Relaxed structures from a DFT study of the aqueous cleavage of the Si-N bond of Si(NHSiH3)(NH2)2-NH2 (a cluster model of silicon nitride) by HF2⁻ with NH4⁺; 3 further explicit waters, its parts already together

They can include metastable forms and fragments. Learned potentials proposed many of the starting structures.

The reactants' complex (2 F, 21 H, 5 N, 3 O and 2 Si atoms, singlet), relaxed in B3LYP-D4 in a continuum of water:
33
pbc="F F F"
N 1.195 2.544 0.069
Si 0.138 1.319 0.636
N -0.651 1.654 2.095
N -0.991 0.82 -0.529
Si -2.719 0.937 -0.472
N 1.265 -0.103 0.875
F -0.205 -2.171 1.706
F 1.945 -1.191 -1.538
N 0.054 -2.977 -0.787
O 0.055 -0.298 -3.132
O 2.998 1.287 -1.912
O -1.941 -0.927 3.192
H 1.921 2.887 0.701
H 0.763 3.34 -0.404
H -0.324 2.397 2.709
H -1.146 0.919 2.608
H -0.625 0.457 -1.421
H -3.188 2.335 -0.287
H -3.304 0.126 0.625
H -3.231 0.428 -1.768
H 0.745 -0.909 1.32
H 2.073 0.118 1.468
H 1.631 -0.476 -0.035
H 0.827 -2.365 -1.153
H -0.118 -2.727 0.233
H 0.314 -3.964 -0.873
H -0.797 -2.81 -1.333
H 0.817 -0.631 -2.59
H 0.414 0.448 -3.634
H 2.696 0.354 -1.834
H 2.405 1.769 -1.293
H -1.732 -1.15 4.111
H -1.282 -1.439 2.646

The products' complex (2 F, 21 H, 5 N, 3 O and 2 Si atoms, singlet), relaxed in B3LYP-D4 in a continuum of water:
33
pbc="F F F"
N 1.47 1.525 0.229
Si -0.103 0.363 0.457
N 0.062 0.504 2.18
N 0.672 -0.879 -0.475
Si 0.003 -2.396 -0.953
N -0.14 1.062 -3.212
F -1.51 -0.631 0.641
F 1.933 2.337 -2.402
N -1.619 -2.889 2.794
O 0 3.978 -1.509
O 1.034 -2.067 3.153
O -0.981 1.525 -0.417
H 1.693 1.752 -0.764
H 2.312 1.111 0.639
H -0.764 0.317 2.744
H 0.881 -1.156 2.809
H 1.624 -0.72 -0.798
H -0.311 -3.307 0.177
H 1.025 -3.069 -1.8
H -1.234 -2.257 -1.767
H 0.023 0.095 -3.506
H -0.637 1.56 -3.957
H 1.338 2.427 0.696
H 0.595 1.267 2.591
H -1.819 -3.812 2.404
H -0.705 1.076 -2.346
H -1.843 -2.201 2.07
H 0.788 1.56 -2.975
H -1.938 1.376 -0.4
H 0.122 -2.464 3.087
H 0.781 3.51 -1.891
H -2.274 -2.745 3.566
H -0.476 3.247 -1.065

An intermediate (2 F, 21 H, 5 N, 3 O and 2 Si atoms, singlet), relaxed in B3LYP-D4 in a continuum of water:
33
pbc="F F F"
N 0.354 0.597 1.115
Si 1.318 0.263 -0.43
N -0.36 0.557 -1.413
N 1.367 -1.381 -0.946
Si 2.499 -2.59 -0.443
N 1.989 1.67 -1.174
F 2.713 0.036 0.543
F -1.552 2.443 0.348
N -0.837 -1.845 1.91
O -3.447 0.745 0.74
O -2.512 -1.357 -0.732
O 0.628 3.948 0.122
H 0.963 0.924 1.87
H -0.146 -2.59 2.023
H -1.057 -0.195 -1.262
H -0.214 0.62 -2.425
H 0.649 -1.714 -1.586
H 3.902 -2.274 -0.814
H 2.467 -2.846 1.02
H 2.115 -3.849 -1.135
H 1.668 1.977 -2.091
H 2.992 1.819 -1.085
H -1.426 -1.859 2.745
H -0.827 1.426 -1.105
H -1.431 -2.101 1.118
H -0.398 1.308 0.983
H -0.107 -0.302 1.465
H -3.469 0.558 1.69
H -2.915 -0.632 -0.187
H -3.153 -1.526 -1.438
H -2.729 1.435 0.622
H 1.193 3.252 -0.282
H -0.239 3.484 0.231

An intermediate (2 F, 21 H, 5 N, 3 O and 2 Si atoms, singlet), relaxed in B3LYP-D4 in a continuum of water:
33
pbc="F F F"
N 0.178 1.571 -0.583
Si -0.005 0.915 1.036
N -1.161 -0.388 1.298
N 0.993 1.476 2.348
Si 0.604 2.74 3.454
N 1.366 -0.462 0.56
F -1.22 2.086 1.411
F 0.93 -2.001 -1.771
N -0.939 -0.235 -2.503
O 2.819 -0.445 -2.722
O -2.829 -1.348 -0.685
O -1.061 -3.568 -0.967
H -0.186 2.516 -0.701
H 1.106 1.53 -1.004
H -0.784 -1.298 1.561
H -1.888 -0.146 1.971
H 1.893 1.029 2.509
H 0.426 4.068 2.808
H 1.742 2.856 4.406
H -0.622 2.476 4.254
H 1.54 -1.11 1.334
H 1.122 -1.045 -0.266
H 2.133 -1.083 -2.393
H -0.222 -0.994 -2.382
H -1.848 -0.583 -2.159
H -1.005 0.069 -3.477
H -0.627 0.554 -1.871
H -2.261 -0.938 0.036
H 3.336 -0.943 -3.371
H 2.272 -0.036 0.344
H -3.739 -1.327 -0.356
H -0.289 -3.026 -1.263
H -1.777 -2.908 -0.857

An intermediate (2 F, 21 H, 5 N, 3 O and 2 Si atoms, singlet), relaxed in B3LYP-D4 in a continuum of water:
33
pbc="F F F"
N -0.599 -1.916 0.492
Si 0.465 -1.133 -0.672
N -1.002 0.202 -0.993
N 0.424 -1.596 -2.353
Si 1.427 -2.778 -3.104
N 1.484 0.185 -0.136
F 1.715 -2.284 -0.347
F -0.324 3.304 1.441
N -0.875 -0.332 2.85
O -2.265 1.635 1.362
O 0.336 2.988 -1.058
O 1.276 1.43 2.389
H -0.326 -2.869 0.734
H -1.596 -1.919 0.279
H -1.794 -0.213 -1.493
H -0.684 0.999 -1.555
H -0.224 -1.124 -2.979
H 1.051 -2.823 -4.544
H 2.88 -2.466 -3.034
H 1.25 -4.149 -2.555
H 1.313 1.106 -0.545
H 2.482 -0.016 -0.176
H -0.73 -1.015 2.051
H -1.394 0.614 -0.131
H -1.07 -0.817 3.73
H -1.656 0.293 2.583
H -0.023 0.268 2.921
H -3.104 2.093 1.207
H 0.102 3.158 -0.102
H 0.917 3.72 -1.311
H -1.56 2.349 1.405
H 1.399 0.916 1.546
H 0.706 2.191 2.097

An intermediate (2 F, 21 H, 5 N, 3 O and 2 Si atoms, singlet), relaxed in B3LYP-D4 in a continuum of water:
33
pbc="F F F"
N 0.109 1.731 -0.17
Si -0.227 0.846 1.425
N 0.75 1.291 2.754
N -1.455 -0.36 1.32
Si -3.151 -0.115 1.527
N 1.136 -0.466 0.878
F -1.394 2.05 1.805
F 0.638 -1.895 -1.445
N -1.209 0.263 -2.191
O 2.334 -0.489 -2.77
O 2.909 1.403 -0.897
O -0.993 -3.201 0.099
H -0.21 2.703 -0.132
H 1.111 1.741 -0.443
H 1.609 0.827 3.032
H 0.446 1.985 3.429
H -1.205 -1.31 1.032
H -3.519 0.364 2.885
H -3.808 -1.434 1.321
H -3.741 0.837 0.548
H 1.241 -1.193 1.592
H 0.925 -0.965 -0.014
H 1.69 -1.081 -2.28
H -1.135 0.52 -3.177
H -0.685 -0.612 -2.054
H -2.194 0.069 -2.005
H -0.42 1.26 -0.973
H 2.773 0.736 -1.619
H 3.076 -1.061 -3.016
H 2.061 -0.042 0.759
H 3.343 2.156 -1.324
H -0.354 -2.752 -0.52
H -0.448 -3.806 0.624
